DFT results

- carbon (space group Fd-3m), H at an interstitial site, in its lowest form at each charge: hybrid DFT (HSE06) lowest diagonal component of the elastic dipole tensor in its principal axes, for charge state -1 and a Fermi level at the valence band edge (positive if it swells the crystal) 2.5 eV, middle of the three eigenvalues of the elastic dipole P, charge state q = -1, Fermi level pinned at the VBM, P > 0 for expansion 2.5 eV, elastic dipole tensor, max. principal value (q = -1, EF at VBM, > 0 for expansion) 42.1 eV
- the Σ57 (227)[1-10] symmetric tilt grain boundary in CsCl-type RuAl: DFT (r2SCAN) (remark: not checked against measurements) grain boundary energy 1.842 J m-2, excess volume per unit interface area 0.29 Å
- elemental silicon, Si self-interstitial, charge 0, atom: Si with 7 Si at 2.32 to 2.93 Å, part of the defect: PBEsol ΔSCF on r2SCAN geometries (remark: such values missed their lab check; one k-point can split like atoms by about 0.3 eV; the frozen core may make Si's shifts 10 to 20% too large) Si 2p core-level shift relative to the perfect crystal 0.02 eV
- unsaturated bond on a Ga atom bonded to three N atoms, close to the interface of Si3N4 on the polar faces of Al0.25Ga0.75N, 0.6 Å into the Al0.25Ga0.75N from interface 1, the metal face, (0001), of Al0.25Ga0.75N against Si3N4, total charge 0, reaction: Ga• + H2 → Ga-H + H: r2SCAN+rVV10 (remark: one path at one site in one model; the released atom ends up bonded, not free; an end point may not be fully relaxed; not checked against measurements) final-state energy relative to the isolated neutral dangling bond and gas-phase H2 0.84 eV, reaction energy at infinite separation of reactants and products 1.09 eV
- Si–O bond cleavage in the low-k organosilicate cluster model Si(CH3)(OH)2–OSiH3 by OH⁻ with N(CH3)4⁺ in aqueous solution, 3 further explicit waters, etchant at 1 mol/L, its parts already together, associative path: ωB97M-V/C-PCM//B3LYP-D4 (remark: this method missed its lab check; the change with temperature is unreliable) decadic logarithm of the Eyring–Polanyi rate per bond in s⁻¹ at 80 °C with the pre-formed etchant complex at 1 mol dm⁻³ 3.8
- the second intermediate in the aqueous cleavage of the Si-C bond of Si(OH)3-CH2SiH3 (a cluster model of SiC or SiCO) by acid hydrolysis with H3O⁺, 2 further explicit waters, etchant at 1 mol/L, dissociative path; at this point: with the bond broken and nothing in its place: ωB97M-V/SMD//B3LYP-D4 net atomic charge of the silicon centre from intrinsic atomic orbitals 1.92 e, IAO charge on the leaving C -0.89 e
- low-density a-InGaZnO4 model with ρ = 5.24 g·cm⁻³, O atom (bonded to 1 In and 2 Ga at 1.82 to 2.07 Å), defect-free, quenched sample 5: r2SCAN with semicore states (remark: such values missed their lab check; a learned potential made the glass) C_Q (e²qQ/h) of ¹⁷O 5.80 MHz
- AuCu (space group P4/mmm), 1/6[11-2](111) slip: DFT (r2SCAN) (remark: not checked against measurements; the energy rises all the way to the end) γ_usf with in-plane atomic positions held fixed and relaxation along the plane normal 215 mJ/m², normalized displacement at the GSFE curve maximum, with atoms relaxed only normal to the fault plane 1
- MgO:Sr (rock salt, 8 Sr_Mg in 16 f.u.), one quasi-random cell, stress-free, space group P1, pseudocubic axes a ≤ b ≤ c: DFT-LDA (remark: not checked against measurements; includes local shifts around the defects) mean polar displacement Δ_Mg along a 0.062 Å, average b-axis polar displacement of magnesium atoms 0.034 Å, mean polar displacement Δ_Mg along c 0.083 Å, ionic polarization calculated from formal charges 5.8 μC/cm2
- O vacancy in the vicinity of the a-SiO2/a-HfO2 interface, 1.2 Å into the amorphous HfO2 from interface 1, total charge 0, reaction: the O vacancy + H2 → 2 H on its cations: DFT (r2SCAN) (remark: one path at one site in one model; the H2 is bound to the site; not checked against measurements) energy of the reaction-path starting point relative to the neutral site and H2 at infinite separation 0.50 eV, ETS relative to neutral site + H2(g) 0.59 eV, formation energy of the final state from the neutral site and gas-phase H2 -1.31 eV
- the reaction MoO2Cl2* → MoO2Cl* + Cl* on Mo(110) precovered with 3.6 C2H5 per nm², 1.12 nm² cell: RPBE//rev-vdW-DF2 (remark: no saddle, and the path may rise further) highest energy on the proposed pathway, relative to the vapor-phase reactant -2.10 eV
- quartz (silicon dioxide) (space group P3_221), Cu atom occupying a Si lattice site, charge -1, spin 1, about C2 symmetry, nucleus: Cu with 4 O at 1.81 to 1.82 Å, part of the defect and with the most spin: PBEsol on HSE06 geometries (remark: transition-metal guests' couplings missed their lab check; the orbital term is left out, and may be large) anisotropic part (A∥ − A_iso)/2 of the ⁶³Cu hyperfine interaction 48.1 MHz
- amorphous TiO2 with 4.1 OH per 100 Å² of surface, reaction O-H* + Ru(C6H6)(chd) → O-Ru(C6H6)(chd·H)* (Ru(C6H6)(chd) = (benzene)(1,3-cyclohexadiene)ruthenium), 1.46 nm² cell, gas at 10 Pa: transition-state theory on optB88-vdW//r2SCAN+rVV10 (remark: r2SCAN+rVV10 missed its lab check on sticking probabilities; a lower path may exist; one patch of a glass that a learned potential made; the product can fall back, so it assumes a further step that takes 1 s) base-10 logarithm of the per-site net rate in s⁻¹ at 150 °C, assuming no competing reactions 2.2, base-10 logarithm of the per-site net rate in s⁻¹ at 250 °C, assuming no competing reactions -0.9, base-10 logarithm of the per-site net rate in s⁻¹ at 350 °C, assuming no competing reactions -3.3, base-10 logarithm of the per-site net rate in s⁻¹ at 450 °C, assuming no competing reactions -5.0
- clean (0001)-oriented α-Al2O3 surface, Cl atom (in Cl4Mo; bonded to Mo, and to Al of the surface; Cl-Mo 2.55 Å, Cl-surface Al 2.23 Å) of the adsorbed product of the step MoCl5 → MoCl4* + Cl*, coverage 0.73 per nm²: PBEsol ΔSCF on r2SCAN+rVV10 geometries (remark: its lab check passed, but had no case like this; the product may have lower forms) chlorine 2p3/2 ionisation energy referred to the adsorbate-free surface's vacuum level after calibration against a single measured line 204.65 eV
- adsorbate-free W (110) facet, surface W atom (bonded to 10 W, and to Cl of the adsorbate; level with the adsorbate-free surface's top heavy atom; one of 4 alike) beside reacted TiCl4 (split into Cl2Ti (on W) and 2 × Cl (on W)), coverage 0.88 per nm²: r2SCAN on r2SCAN+rVV10 geometries (remark: other products may be lower) Bader charge on W in the ground state 0.14 e, Bader atomic charge q(W) in the core-hole final state, hole charge counted -0.43 e, spread of the W 4f7/2 initial-state shifts across like atoms (highest minus lowest) 0.09 eV
- BaGe2Mg2 (space group I4/mmm), r2SCAN structure: HSE06 + Boltzmann transport with a constant relaxation time (remark: the same calculation in r2SCAN missed its lab check on Hall coefficients for a constant mean free path; the mean Hall coefficient's sign depends on the scattering that is assumed) ordinary Hall effect (OHE) coefficient in a weak a-axis magnetic field at 295 K (negative for electrons) 14.2 ×10⁻¹⁰ m³/C, normal Hall coefficient at 295 K in a weak magnetic field parallel to c (negative for n-type conduction) 10.9 ×10⁻¹⁰ m³/C, directional mean of the ordinary Hall coefficient for ωcτ ≪ 1 at 295 K (RH < 0 for electrons) 13.1 ×10⁻¹⁰ m³/C